DFT results

1. Cs2AsTe3 (P21/c): G0W0 from r2SCAN (with r2SCAN's spin-orbit coupling added) minimum vertical band gap from one-shot GW with spin-orbit coupling 1.83 eV, calculated G₀W₀+SOC gap difference E_g(direct) − E_g(fundamental) 0.09 eV
2. BiGeTe3 (R-3): G0W0 from r2SCAN (with r2SCAN's spin-orbit coupling added) minimum vertical band gap from one-shot GW with spin-orbit coupling 0.50 eV, calculated G₀W₀+SOC gap difference E_g(direct) − E_g(fundamental) 0.00 eV
3. ruarsite (RuAsS) (P2₁/c): G0W0 from r2SCAN (with r2SCAN's spin-orbit coupling added) minimum vertical band gap from one-shot GW with spin-orbit coupling 1.53 eV, calculated G₀W₀+SOC gap difference E_g(direct) − E_g(fundamental) 0.20 eV
4. Be1 Cd1 S2 (Pna2₁): G0W0 from r2SCAN (with r2SCAN's spin-orbit coupling added) minimum vertical band gap from one-shot GW with spin-orbit coupling 4.02 eV, calculated G₀W₀+SOC gap difference E_g(direct) − E_g(fundamental) 0.00 eV
5. ordered PbZr₀.₄Ti₀.₆O₃ (Pmm2): G0W0 from r2SCAN (with r2SCAN's spin-orbit coupling added) minimum vertical band gap from one-shot GW with spin-orbit coupling 3.80 eV, calculated G₀W₀+SOC gap difference E_g(direct) − E_g(fundamental) 0.06 eV
6. K1 Li1 O5 Si2 (P2₁): G0W0 from r2SCAN minimum vertical band gap from one-shot GW with spin-orbit coupling 8.62 eV, calculated G₀W₀+SOC gap difference E_g(direct) − E_g(fundamental) 0.09 eV
7. Ag2HgSiSe2S2 (C2): G0W0 from r2SCAN (with r2SCAN's spin-orbit coupling added) minimum vertical band gap from one-shot GW with spin-orbit coupling 1.58 eV, calculated G₀W₀+SOC gap difference E_g(direct) − E_g(fundamental) 0.12 eV